Computed values

formula, space group, case, theory, remark, energy of formation [eV]
GaIn₂PAs₂, Pm, "V_P[0] (next to 3 Ga and 1 In), 24-atom cell, chemical potentials of the pure elements", DFT-LDA, doubtful: it includes the strain energy of another functional's geometry, 2.63
Sr2PtNi3Sb4, P-4m2, "neutral Sb-on-Ni antisite (5-fold site), 30-atom cell, from the pure elements", DFT (PBEsol), -, 1.67
SrCsSbBr₆, P312, "Sb_Br[0], 27-atom cell, chemical potentials of the pure elements", SOGGA, doubtful: it includes the strain energy of another functional's geometry, 3.87
ScHfN2, R-3m, "neutral Hf-on-Sc antisite, 28-atom cell, from the pure elements", r2SCAN meta-GGA, doubtful, 0.77
tin silicide (SnSi₆), Cm, "Si_Sn[0] (site 1 of 2), 42-atom cell, Sn-rich growth conditions", r2SCAN meta-GGA, doubtful: it includes the strain energy of another functional's geometry, -0.89
La-Ru-Al compound La₂Ru₂Al, Immm, "La_Al[0], 35-atom cell, chemical potentials of the pure elements", r²SCAN+rVV10, -, 0.99
tantalum niobium tungsten sulfide (Ta₂NbWS₈), P3m1, "V_S[0] (site 8 of 8), 48-atom cell, chemical potentials of the pure elements", HSE06 hybrid DFT, doubtful: it includes the strain energy of another functional's geometry, 3.60
ordered Sn₀.₂Ge₀.₈, C2/m, "V_Ge[0] (site 3 of 4), 30-atom cell, Sn-rich growth conditions", DFT (PBEsol), doubtful: it relaxed to a cell whose proportions differ from the given one's by over 8%, 1.89
Cd5ZnSe4Te2, Cm, "neutral Cd vacancy (site 4 of 5), 36-atom cell, from the pure elements", DFT (PBEsol), -, 2.87
CdAt3, C2, "neutral At vacancy (site 1 of 4), 32-atom cell, Cd-rich", DFT-LDA, doubtful: it includes the strain energy of another functional's geometry, 1.64
chromium palladium oxide (CrPd₂O₆), -, "V_O[0] (next to 1 Cr and 2 Pd) in a sheet, 27-atom cell, chemical potentials of the pure elements", r2SCAN meta-GGA, "doubtful: the run may have ended in a false, metastable or unconverged electronic or spin state", 1.82
Mg-Pd-Sn compound Mg₂Pd₃Sn₂, R3m, "Mg_Pd[0] (site 1 of 3), 28-atom cell, chemical potentials of the pure elements", LAK, doubtful: it includes the strain energy of another functional's geometry, 1.96
Sb₂SSeTe, -, "Se_S[0] (site 2 of 2) in a sheet, 20-atom cell, chemical potentials of the pure elements", DFT-LDA, doubtful: it includes the strain energy of another functional's geometry, 0.22
La-Rh compound La₄Rh, I4₁/amd, "V_Rh[0], 30-atom cell, Rh-rich growth conditions", r2SCAN meta-GGA, -, 2.48
Ca-Mg-Au-Al compound Ca₂MgAu₃Al₄, P4̄m2, "Hᵢ[0], 30-atom cell, chemical potentials of the pure elements", HSE06 hybrid DFT, doubtful: it includes the strain energy of another functional's geometry, -0.20
Nb-Rh-Co compound NbRhCo₂, P4/mmm, "Nb_Rh[0], 32-atom cell, chemical potentials of the pure elements", DFT (PBEsol), -, 1.39
Zn₂CdSeTe₂, C222, "Liᵢ[0], 24-atom cell, chemical potentials of the pure elements", r²SCAN+SOC, doubtful: it includes the strain energy of another functional's geometry, -0.20
Ba3CaTe4, Cmmm, "neutral Ca-on-Ba antisite (site 2 of 2), 32-atom cell, from the pure elements", HSE06 hybrid DFT, doubtful: it includes the strain energy of another functional's geometry, 0.50
NaInGe2O6, C2/c, "neutral O vacancy (2-fold site), 40-atom cell, from the pure elements", DFT-LDA, doubtful: it includes the strain energy of another functional's geometry, 4.14
Ni-Sn compound Ni₃Sn₄, R3̄m, "V_Sn[0] (10-fold site), 28-atom cell, Sn-rich growth conditions", r²SCAN+SOC, doubtful: it includes the strain energy of another functional's geometry, 1.39
zirconium niobium nitride (ZrNb₅N₆), P6̄m2, "V_Nb[0] (site 3 of 3), 48-atom cell, chemical potentials of the pure elements", BLYP, doubtful: it includes the strain energy of another functional's geometry, 1.34
PtPdSi, P4/nmm, "neutral Pd-on-Si antisite, 24-atom cell, from the pure elements", MACE-MPA-0 (machine-learned potential), -, 2.20
LiF, I4/mmm, "neutral F vacancy, under -1.6% of biaxial strain in the (001) plane, 32-atom cell, F-rich", DFT (PBEsol), -, 7.07
Sn₂GeSi₉, Pmm2, "V_Ge[0], 48-atom cell, chemical potentials of the pure elements", PET-OMat-S (machine-learned potential), doubtful: a label or description may not fit the structure that was computed, 1.32